DFT results

formula, space group, system, theory, calculated band gap E_g [eV], experimental value
Sr2Pd, Pnma, -, r2SCAN, 0.00, -
AgCuHgI2Br2, C2, -, r²SCAN+rVV10, 0.82, -
Rb2KAu3Sb2, R-3m, -, r²SCAN+rVV10, 1.28, -
BeGeP2, I-42d, -, DD-r²SCANH with spin-orbit coupling, 1.62, -
Sr(HF)2(HF2)F, P1, -, DD-r²SCANH with spin-orbit coupling, 13.55, -
potassium metazirconate (K2ZrO3), C2/m, -, HSE06, 5.68, -
Na2CuSb, Cmcm, -, HSE06, 0.98, -
rubidium dibromoiodate (RbIBr2), R-3m, -, HSE06, 2.59, -
Pd3As, I-4, -, r2SCAN, 0.00, -
Na2PdF4, P21/c, -, HSE06, 3.40, -
silver indium ditelluride (AgInTe2), P-4m2, -, HSE06, 0.68, "AgInTe2 (chalcopyrite, I-42d): band gap = 0.96 eV"
RbLiCl2, Cmcm, -, r2SCAN, 5.91, -
Cs3AuTe2, R-3c, -, DD-r²SCANH with spin-orbit coupling, 3.46, -
Cd3AsI3, Pmm2, -, HSE06, 1.85, -
C4H7N5, Cm, -, HSE06+D3, 4.66, -
SnGe2Te3, P3m1, -, rev-vdW-DF2, 0.47, -
Hf2ReSi2, P4/mbm, -, r2SCAN, 0.00, -
NaNbOF4, Cc, -, GW (G0W0@r²SCAN), 7.84, -
Lu3In3SnTe7, R3, -, HSE06, 1.31, -
YH3, Fm-3m, -, r2SCAN, 0.00, YH3 (P-3c1): band gap = 2.45 eV
Sr2Zr(CN2)4, Pmna, -, HSE06, 3.58, -
Cs4TeS5, Pmc21, -, HSE06, 2.10, -
Li4CdN2, R3m, -, HSE06, 1.75, -
RbTl4Br5, P4/mmm, -, r²SCAN+rVV10, 2.57, -
marcasite iron disulphide, Pnnm, -, HSE06, 2.24, -
BaCaGe4, P6/mmm, -, PBEsol, 0.00, -
Rb2AgScF6, R-3, start: r²SCAN, GW (G0W0@r²SCAN), 6.87, -
caesium tungstate (Cs2WO4), Pnma, -, r2SCAN, 5.52, -
antifluorite Mg2Ge, Fm-3m, -, HSE06, 0.51, band gap = 0.55 eV (cubic)
Li3CuZn2Te3Se, Cmc21, -, HSE06, 1.78, -
RbRhP, P4/nmm, -, optB86b-vdW, 0.00, -
BeB2, P6/mmm, -, r2SCAN, 0.00, -